Simulation summary

Task: estimate the r2SCAN ΔSCF result for the carbon interstitial (Cᵢ) in α-quartz O₂Si (P3₂21) (charge +2, atom: Si with 3 O at 1.56 to 1.78 Å, 1 C at 1.88 Å and 1 Si at 2.46 Å, part of the defect) (remark: such values missed their lab check; metastable, as the same atoms form a lower defect; the frozen core may make Si's shifts 10 to 20% too large).
Answer: core-level Si 2p binding-energy shift (relative to the perfect crystal) 2.73 eV, initial-state part of the Si 2p shift (relative to the perfect crystal) 3.11 eV and final-state (screening) part of the Si 2p shift (relative to the perfect crystal) -0.38 eV

Q: What does r2SCAN ΔSCF on r2SCAN+rVV10 geometries give for a C atom (in CH3; bonded to 3 H, and to Zn of the surface) of reacted GaMe3 (split into C2H6Ga (on O) and CH3 (on Zn)) on hydroxylated (0001) surface of wurtzite ZnO with 5.6 bridging OH groups per nm² (adsorbed at a surface density of 0.92 × 10¹⁴ per cm²) (remark: not checked against measurements; the slab has an unscreened polarization field; other products may be lower)?
A: The core-level C 1s binding-energy shift (relative to C bonded to 3 H and Ga in gaseous GaMe3) is -3.05 eV, the initial-state part of the C 1s shift (relative to C bonded to 3 H and Ga in gaseous GaMe3) is -1.44 eV and the final-state (screening) part of the C 1s shift (relative to C bonded to 3 H and Ga in gaseous GaMe3) is -1.61 eV.

Q: What does HSE06 on r2SCAN+rVV10 geometries give for wurtzite ZnO containing 66.7 at.% magnesium relative to total cations ((0001) thin film, in-plane biaxial strain +1%, one Mg₃₂Zn₁₆O₄₈ quasirandom supercell, homogeneous ferroelectric switching along the path through the planar h-BN-like configuration)?
A: The calculated band gap (at the transition state) is 4.25 eV.

Q: What does r2SCAN meta-GGA give for an O atom (bonded to 2 Ga and 1 Zn; 3.02 Å from the defect) at interstitial H (charge -1; as H on metal; nearest metals Ga at 1.7 Å, Ga at 1.8 Å, Ga at 3.2 Å, Ga at 3.3 Å and Ga at 3.6 Å) in amorphous Ga-Zn mixed oxide with a molar Ga-to-Zn ratio of 2:1 (remark: not checked against measurements; a learned potential made the glass; usually not the lowest form at this charge; includes a lasting rearrangement of the glass; without the cell's charged background, about 0.2 eV higher per unit of positive charge; with the core hole its sign may differ)?
A: The initial-state O 1s binding-energy shift (relative to its element's mean in the defect-free film) is -0.01 eV and the initial-state O 1s binding-energy shift (relative to the same atom without the defect) is -0.22 eV.

Task: estimate the HSE06 hybrid DFT result for the aluminum interstitial (Alᵢ) in tetragonal HfO₄Si (I4₁/amd) (remark: the guest may have taken a host atom's site).
Answer: distance from the Al atom to its nearest neighbour, O (charge -1) 1.67 Å and distance from the Al atom to its nearest neighbour, O (charge -3) 1.71 Å

Q: What does transition-state theory on optB88-vdW//r2SCAN+rVV10 give for the reaction [C4H9S]* + Ru(tmm)(CO)3 → [C4H9S]Ru(tmm)(CO)2* + CO (Ru(tmm)(CO)3 = tricarbonyl(trimethylenemethane)ruthenium) at a full inhibitor layer of butanethiol (bound by BuSH + OH* → C4H9S* + H2O; 3.1 per nm²) on amorphous Ta2O5 with 4.7 OH per nm² (1.27 nm² cell, gas at 10 Pa) (remark: not checked against measurements; an unconfirmed saddle; one patch of a glass that a learned potential made; the slab has a lower form; with estimated vibrations)?
A: The log10 of the rate constant of the reaction from the adsorbed state in s⁻¹ (250 °C) is -5.1.

Q: What does r2SCAN+rVV10 give for Zr(NMe2)4 adsorbed on amorphous Al2O3 with 7.2 OH per nm² (coverage 0.45 per nm², reacted: ZrC8H25N4 (with H from the surface, on O)) (remark: not checked against measurements; one small patch, and a learned potential made the glass; the surface is metastable, as it has a lower form; other products may be lower)?
A: The reactive adsorption energy from the gas (negative if exothermic) is -2.78 eV.

Q: What does r2SCAN+rVV10 give for the reaction Ge-O + H2 → Ge-H + H-O of one molecule with one Ge-O bond in GeO₂ with an amorphous structure (TS structure for a 1.76 Å scissile bond chosen as representative, where the attacked germanium has 4 O ligands and the leaving oxygen binds 2 Ge at 126° to the bond) (remark: a learned potential made the glass; reducing the cations instead may be far more favourable)?
A: The imaginary wavenumber with the rest of the glass held still is 1291 cm-1, the distance from the attacked Ge to the leaving O is 1.94 Å, the distance from the attacked Ge to the molecule's attacking H is 1.80 Å, the distance from the molecule's attacking H to the transferred H is 1.09 Å and the distance from the leaving O to the transferred H is 1.20 Å.

Task: estimate the r2SCAN+rVV10//rev-vdW-DF2 result for AlH2Cl adsorbed on Al/Co-terminated CoAl(110) (remark: the same calculation in rev-vdW-DF2 missed its lab check; the slab's lower magnetic state isn't used).
Answer: adsorption energy (negative if bound) -4.07 eV and formation energy (against Al(s), HCl(g) and H2(g)) -4.17 eV

Task: estimate the HSE06 (relaxed in HSE06) result for interstitial chlorine in low-density amorphous InGaZnO₄ (5.24 g/cm³) (where at net charge -1 it sits as a chloride ion forming a 2.47 Å Cl–Zn bond plus 2.64 Å and 2.71 Å Cl–In bonds, electron chemical potential at the CBM, referred to (1/2)Cl₂) (remark: a learned potential made the glass; not checked against measurements; one site in one model).
Answer: formation energy (charge -1) -1.47 eV

Q: What does r2SCAN+rVV10//rev-vdW-DF2 give for Al(CH₃)Br on the (111) surface of molybdenum (remark: the same calculation in rev-vdW-DF2 missed its lab check)?
A: The formation energy (against Al(s), HBr(g), CH4(g) and H2(g)) is -3.52 eV.

Task: estimate the ωB97X-D3(BJ) result for gaseous MoS⁺ (quartet, cation of: molybdenum monosulfide).
Answer: zero-point energy 0.035 eV and harmonic wavenumber 567 cm-1

Q: What does dielectric-dependent r2SCAN hybrid on r2SCAN geometries give for interstitial copper atom at a 90° Shockley partial dislocation in cubic Si (Fd3̄m) (Burgers vector 1/6⟨112⟩, line along ⟨110⟩, glide plane (111), core structure: glide set, with the single-period reconstruction, one defect per 15.4 Å of line) (remark: the same calculation in r2SCAN missed its lab check; the clean core has a lower form, which was corrected for)?
A: The binding energy to the dislocation (positive if they attract, charge +1) is 0.41 eV.

Task: estimate the RPBE//rev-vdW-DF2 result for the surface reaction SiF₂I₂_ads → SiF₂I_ads + I_ads on NiSi(111), Ni/Si termination (remark: the reactant is unbound in this method, so this means little).
Answer: activation barrier from the adsorbed reactant 0.35 eV

Q: What does r2SCAN meta-GGA give for a-HfO₂/a-In₃GaZn₂O₈ interface with a nearby oxygen vacancy (a-In₃GaZn₂O₈ side, 1.7 Å from interface 1, local coordination 1 Ga + 2 In + 1 Zn) (remark: one site in one model; a metastable level in HSE06; the glass itself may hold the carrier; the same calculation in HSE06 missed its lab check)?
A: The transition level above valence band of amorphous In3GaZn2O8 (+1/0) is 0.59 eV.

Q: What does harmonic transition-state theory on optB88-vdW//rev-vdW-DF2 give for the reaction SiCl2N(C(CH3)(NCH3))(CH3)* → SiClN(C(CH3)(NCH3))(CH3)* + Cl* on Sc/Si-terminated ScSi(010) (axes c < a < b) (remark: the same calculation in rev-vdW-DF2 missed its lab check on barriers)?
A: The log10 of the forward rate constant in s⁻¹ (200 °C) is 10.9, the log10 of the forward rate constant in s⁻¹ (300 °C) is 11.1 and the log10 of the forward rate constant in s⁻¹ (400 °C) is 11.3.

Task: estimate the r2SCAN+rVV10 result for perovskite SrHfO₃ with 2 Nb substituting for Hf and 1 Sr vacancy per 8 formula units (energetically preferred among sampled configurations, mechanically free, P1 structure) (remark: not checked against measurements).
Answer: mean bond length of Sr 2.710 Å, shortest bond of Sr 2.510 Å, effective coordination number of Sr 9.1, largest displacement of Sr from its ideal site 0.14 Å, mean bond length of Hf 2.071 Å and shortest bond of Hf 2.025 Å

Task: estimate the r2SCAN-D4//ωB97X-D3(BJ) result for O-atom loss on electron ionization of gaseous Co(O)H (products: CoH⁺ + O + 2 e⁻) (remark: not checked against measurements).
Answer: thermochemical threshold energy at 0 K 12.61 eV

Task: estimate the r2SCAN-D4//ωB97X-D3(BJ) result for the gas-phase dissociative electron attachment e⁻ + BCl2(dmae) → BCl2⁻ + dmae (dmae: 2-dimethylaminoethoxo) (remark: not checked against measurements).
Answer: thermochemical threshold energy at 0 K 4.66 eV

Q: What does r2SCAN+rVV10 give for SiH₂ precursor or reactant on an unpassivated monoclinic HfO₂(1̄11) surface (molecular adsorption, coverage 0.76 nm⁻²) (remark: a bond of the surface opens)?
A: The deformation energy of the surface is 5.83 eV, the deformation energy of the adsorbate is 0.11 eV, the interaction energy of the deformed adsorbate and surface is -7.93 eV, the nonlocal dispersion term of the adsorption energy is -0.22 eV, the zero-point energy change on adsorption is 0.24 eV and the highest harmonic wavenumber of the adsorbate is 2245 cm-1.

Task: estimate the r2SCAN meta-GGA result for N migration by the vacancy mechanism in 4H-SiC (P63mc) (path: the lowest for long-range travel within one plane, on C's site, paired with a vacancy of C, charge -1) (remark: a rival form or path lies close; not checked against measurements).
Answer: migration volume (positive if pressure raises the barrier) 3.8 Å³, slope of the migration barrier with tensile biaxial strain in the (001) plane -294 meV/%, slope of the migration barrier with tensile strain under uniaxial stress along [100] (minimum over orientations) -218 meV/% and slope of the migration barrier with tensile strain under uniaxial stress along [100] (maximum over orientations) -58 meV/%

Task: estimate the PBEsol on HSE06 geometries result for an O vacancy (charge 0; 2.9 Å into the amorphous Al2O3 from the interface at the N face (000-1) of Al0.25Ga0.75N; nearest its centre are Al at 1.5 Å, Al at 1.5 Å and Al at 2.2 Å) in a stack of Al2O3 on Al0.25Ga0.75N(0001) (remark: atoms' shifts narrowly missed their lab check; one small model of the interface; the glass has partly ordered).
Answer: initial-state Al 2p binding-energy shift caused by the defect (mean over 2 atoms 1.5 Å from the defect's centre) -0.17 eV, initial-state Al 2p binding-energy shift caused by the defect (one atom 2.2 Å from the defect's centre) -0.06 eV, initial-state O 1s binding-energy shift caused by the defect (one atom 2.4 Å from the defect's centre, the lower in value of 2 sorts there) 0.11 eV, initial-state O 1s binding-energy shift caused by the defect (one atom 2.4 Å from the defect's centre, the higher in value of 2 sorts there) 0.41 eV, initial-state O 1s binding-energy shift caused by the defect (one atom 2.6 Å from the defect's centre) 0.33 eV and initial-state O 1s binding-energy shift caused by the defect (one atom 2.7 Å from the defect's centre) -0.06 eV

Task: estimate the r2SCAN ΔSCF on r2SCAN+rVV10 geometries result for an N atom (in C6H6N; bonded to H and C, and to In of the surface) of the adsorbed product of the step OH* + aniline → NHPh* + H2O on hydroxylated (111)-oriented slab of bixbyite In₂O₃ with 3.4 bridged OH groups per nm² (adsorbed at a surface density of 0.56 × 10¹⁴ per cm²) (remark: the product may have lower forms).
Answer: core-level N 1s binding energy (from the vacuum level of the adsorbate-free surface, calibrated to one measured line) 401.86 eV

Q: What does r2SCAN meta-GGA give for Se on N's site in beta-Si3N4 (P63/m) (in its lowest form at each charge) (remark: not checked against measurements)?
A: The lowest principal value of the elastic dipole (positive if it expands the crystal) (charge -3, Fermi level at the valence band top) is -4.0 eV, the middle principal value of the elastic dipole (positive if it expands the crystal) (charge -3, Fermi level at the valence band top) is 2.9 eV and the highest principal value of the elastic dipole (positive if it expands the crystal) (charge -3, Fermi level at the valence band top) is 25.2 eV.

Task: estimate the RPBE on rescaled r2SCAN geometries result for a free-standing wire, 1.04 nm across and running along [110], of cubic W (Im3̄m) (24 atoms/cell).
Answer: largest atomic magnetic moment 0.09 μB, lowest atomic magnetic moment (negative if opposed to the largest) -0.01 μB and net sum of the atomic magnetic moments (per 24-atom cell) 0.26 μB

Task: estimate the DFT-LDA result for a CuInP2S6-type monolayer of CuInP2S6 (at -2% biaxial strain, in a form with no polar shift, on the polar form's lattice) (remark: not checked against measurements).
Answer: energy relative to the polar form 151.96 meV per 10-atom cell

Task: estimate the r2SCAN meta-GGA result for Co on the Al site at the (101)[010] symmetric tilt grain boundary in θ-CuAl₂ (A = 0.92 nm² per solute) (remark: not checked against measurements; a lower structure of the clean boundary exists).
Answer: Rice-Wang change in the work of separation per solute atom (negative if embrittling) (solute at its most stable site on either fracture surface) 0.65 eV, change in the work of separation per area (solute at its most stable site on either fracture surface) 0.11 J/m² and free-surface segregation energy from a substitutional site in bulk CuAl2 (negative if bound) (solute at its most stable site on either fracture surface) -0.10 eV

Q: What does rev-vdW-DF2 give for CCHCHCCHC(ads) → CCHCHC(ads) + CHC(ads) on Ni(111) (remark: not checked against measurements)?
A: The reaction energy (each species adsorbed separately) is 0.17 eV.

Task: estimate the transition-state theory on RPBE//r2SCAN+rVV10 result for the reaction SiH3CH3(g) → SiH2CH3* + H* (dissociative adsorption) at the two atoms of one dimer (bare Si and bare Si) on clean 2×1 surface of pseudomorphic Si₀.₅Ge₀.₅(001) with the Si in-plane lattice parameter (in-plane strain −2.0%) (A = 2.36 nm² per surface cell) (remark: r2SCAN+rVV10 missed its lab check on barriers; one random arrangement of the alloy).
Answer: log10 of the rate of crossing the barrier in s⁻¹ (from the gas at 1 Torr, per free site, 400 °C) -1.9, log10 of the rate of crossing the barrier in s⁻¹ (from the gas at 1 Torr, per free site, 600 °C) -1.0, log10 of the rate of crossing the barrier in s⁻¹ (from the gas at 1 Torr, per free site, 800 °C) -0.4 and log10 of the rate of crossing the barrier in s⁻¹ (from the gas at 1 Torr, per free site, 1000 °C) 0.0

Q: What does rev-vdW-DF2 give for SiH2Br adsorbed on Si/Ti-terminated C54-TiSi2(131) (axes a < b < c) (remark: this method missed its lab check)?
A: The formation energy (against SiH4(g), HBr(g) and H2(g)) is -2.51 eV.

Task: estimate the scalar-relativistic r2SCAN result for an isolated Sb⁰–Bi⁰ atom pair (unrestricted formalism, lowest electronic state obtained).
Answer: net number of unpaired spins (1.6 Å apart) 0.00, net number of unpaired spins (1.8 Å apart) 0.00, net number of unpaired spins (2 Å apart) 0.00, net number of unpaired spins (2.2 Å apart) 0.00 and net number of unpaired spins (2.4 Å apart) 0.00

Task: estimate the r2SCAN+rVV10 result for the reaction Al-O + NH3 → Al-NH2 + H-O of one molecule with one Al-O bond in amorphous Zr2Al2O7 (mean over 3 typical bonds) (remark: barely checked against measurements; a learned potential made the glass; probably about 0.2 eV too low, to judge by coupled cluster on molecules; the search is unsure in glasses with a metal; at some sites the attacked bond doesn't fully break; at some sites it includes a lasting rearrangement of the glass).
Answer: transition-state energy (relative to the free gas and the empty glass) 2.52 eV